Task: estimate the MS0 result for the PbFCl-type CeClO (100) surface (4.0 Å slab).
Answer: ionization potential 3.93 eV

Q: What does rVV10 give for a sheet of HfZrS2Se2 (Cm) (2 layers)?
A: The ionization potential is 5.96 eV.

Task: estimate the HISS result for the ordered In$_{0.2}$Al$_{0.8}$P (100) surface (No. 82) (13.1 Å slab).
Answer: ionization potential 5.65 eV

Q: What does TASK give for the (11-20) surface of InBiTe2 (R3m) (11.0 Å film)?
A: The ionization potential is 4.38 eV.

Q: What does GGA-PBEsol give for a (010) film of TlCdSb (about 10 Å thick, with In for the outermost Tl)?
A: The ionization potential is 4.13 eV.

Q: What does HSE12 give for a neutral Cl vacancy (site 2 of 3) in a sheet of Nb3TeCl7 (33-atom cell) (remark: doubtful: differences from other cells or methods may come from unequal k-meshes, smearings or other settings)?
A: The ionization potential is 5.13 eV.

Task: estimate the rev-vdW-DF2 result for S substituting for Se (S$_\text{Se}$) in a sheet of MgPSe$_{3}$ (sublattice concentration 1/24).
Answer: ionization potential 6.12 eV

Task: estimate the DFT-LDA result for the (010) surface of HgZn2Te3 (Imm2) (13.2 Å film).
Answer: ionization potential 5.02 eV

Task: estimate the HSEsol result for the NbO$_{4}$Sc (110) surface (No. 15) (9.0 Å slab).
Answer: ionization potential 7.01 eV

Task: estimate the GGA-PBEsol result for a free-standing 2D crystal of AlGaSe$_{3}$.
Answer: ionization potential 6.09 eV

Q: What does GGA-PBEsol give for a neutral Cl antisite on the Te site (Cl$_\text{Te}$) in a sheet of ClRhTe (supercell size: 36 atoms) (remark: doubtful)?
A: The ionization potential is 4.51 eV.

Q: What does GGA-PBEsol give for the O$_{4}$TaTi (010) surface (No. 14) (9.4 Å slab) (remark: doubtful)?
A: The ionization potential is 4.44 eV.

Q: What does r2SCAN meta-GGA give for the Cu$_{2}$SSe$_{2}$Sn (110) surface (No. 36) (5.9 Å slab)?
A: The ionization potential is 5.23 eV.

Q: What does DFT-LDA give for a slab cut parallel to the (010) plane of CdMgTe$_{5}$Zn$_{3}$ (approximately 9 Å thick, indexed in the unit cell of the ordered structure)?
A: The ionization potential is 5.49 eV.

Task: estimate the HLE16 result for the As$_{2}$BK$_{3}$ (110) surface (No. 15) (19.0 Å slab).
Answer: ionization potential 3.47 eV

Task: estimate the rVV10 result for a free-standing 2D crystal of I$_{2}$OTh (No. 160) (4-layer) (remark: doubtful).
Answer: ionization potential 5.83 eV